First-principles data

ScNiAs (space group F-43m, no. 216) was studied in DFT-LDA, where its minimum optical phonon frequency ω_min at the Γ point (imaginary modes negative) equals 224.4 cm-1.
beta-GaSe (space group P63/mmc) (-0.8% biaxial strain in the (0001) plane) was studied in vdW-DF-cx, where its minimum optical phonon frequency ω_min at the Γ point (imaginary modes negative) equals 10.88 cm-1.
Within PET-OMAD-S (machine-learned potential), YPdGa2 (space group Cmmm) is found to have a minimum optical phonon frequency ω_min at the Γ point (imaginary modes negative) of 54.83 cm-1.
Within GGA-PBEsol, AgCuO (space group Cmme, no. 67) (pressure: 2.5 GPa) is found to have a minimum optical phonon frequency ω_min at the Γ point (imaginary modes negative) of 36.99 cm-1.
Within GFN1-xTB (tight binding), bismuth(III) telluride (space group R-3m, no. 166) (+1.2% (0001) biaxial strain) is found to have a minimum optical phonon frequency ω_min at the Γ point (imaginary modes negative) of 46.56 cm-1.
Within GGA-PBEsol, Sc2Te3 (space group C2/c) (+1% biaxial strain in the (001) plane) is found to have a minimum optical phonon frequency ω_min at the Γ point (imaginary modes negative) of 66.15 cm-1.
ScAlN2 (space group P3m1, no. 156) was studied in GGA-PBE, where its minimum optical phonon frequency ω_min at the Γ point (imaginary modes negative) equals 113.7 cm-1, its direction-averaged optical dielectric constant equals 5.795, its orientationally averaged refractive index in the long-wavelength limit equals 2.407 and its birefringence (ne − no) equals -0.007.
InAlAsSb (space group Pmm2, no. 25) (under uniaxial strain of +1.2% in the [001] direction) was studied in MACE-MPA-0+D3(BJ) (machine-learned potential), where its minimum optical phonon frequency ω_min at the Γ point (imaginary modes negative) equals 53.56 cm-1.
B20 cobalt monosilicide (space group P213, no. 198) (-3% (001) biaxial strain) was studied in PET-MAD-S 1.6 (machine-learned potential), where its minimum optical phonon frequency ω_min at the Γ point (imaginary modes negative) equals 198.9 cm-1.
Within GGA-PBE, Mn3Ga (space group Pm-3n, no. 223) (remark: not the ground state) is found to have a minimum optical phonon frequency ω_min at the Γ point (imaginary modes negative) of 119.7 cm-1.
Within GFN1-xTB (tight binding), NbWSe4 (space group P-6m2, no. 187) (-2.4% (0001) biaxial strain) is found to have a minimum optical phonon frequency ω_min at the Γ point (imaginary modes negative) of 16.67 cm-1.
Within GGA-PBEsol, TiMoN2 (space group P-6m2, no. 187) is found to have a minimum optical phonon frequency ω_min at the Γ point (imaginary modes negative) of 156.8 cm-1.
Within PET-OMAD-S (machine-learned potential), YRh3C (space group Pm-3m) (+1.5% uniaxial strain along [111]) is found to have a minimum optical phonon frequency ω_min at the Γ point (imaginary modes negative) of 126.2 cm-1.
Within MACE-MPA-0 (machine-learned potential), Sr2ZrHfO6 (space group P4mm) is found to have a minimum optical phonon frequency ω_min at the Γ point (imaginary modes negative) of 40.45 cm-1.
cubic lanthanum aluminum oxide was studied in GGA-PBE, where its minimum optical phonon frequency ω_min at the Γ point (imaginary modes negative) equals 135.0 cm-1.
Within PET-OMat-S (machine-learned potential), Ba4Y2ScAlSe10 (space group Cm, no. 8) is found to have a minimum optical phonon frequency ω_min at the Γ point (imaginary modes negative) of 32.50 cm-1.
Within GGA-PBE, monoclinic indium orthotantalate is found to have a minimum optical phonon frequency ω_min at the Γ point (imaginary modes negative) of 100.8 cm-1.
Hf3NbO8 (space group P-4m2, no. 115) was studied in MACE-MPA-0 (machine-learned potential), where its minimum optical phonon frequency ω_min at the Γ point (imaginary modes negative) equals -39.97 cm-1.
Within PET-OMat-S+D3(BJ) (machine-learned potential), SiS2 (space group I-42d) (on the lattice of GeS2) (remark: doubtful: it relaxed to a cell whose proportions differ from the given one's by over 8%) is found to have a minimum optical phonon frequency ω_min at the Γ point (imaginary modes negative) of 114.7 cm-1.
CuZr (space group Pm-3m, no. 221) (+3% (111) biaxial strain) was studied in DFT-LDA, where its minimum optical phonon frequency ω_min at the Γ point (imaginary modes negative) equals 138.1 cm-1.
β-platinum(IV) oxide (+2.4% (001) biaxial strain, out-of-plane dimension fixed) was studied in r²SCAN, where its minimum optical phonon frequency ω_min at the Γ point (imaginary modes negative) equals 166.6 cm-1.
Zr3Ta2 (space group P3m1, no. 156) was studied in EAM (force field) (remark: doubtful: it relaxed to a cell whose proportions differ from the given one's by over 8%), where its minimum optical phonon frequency ω_min at the Γ point (imaginary modes negative) equals 19.42 cm-1.
Within GGA-PBE, C11b tungsten silicide is found to have a minimum optical phonon frequency ω_min at the Γ point (imaginary modes negative) of 252.8 cm-1.
stannic oxide (space group P42/nmc, no. 137) (fixed ZrO2 cell) was studied in GGA-PBEsol, where its minimum optical phonon frequency ω_min at the Γ point (imaginary modes negative) equals -84.40 cm-1.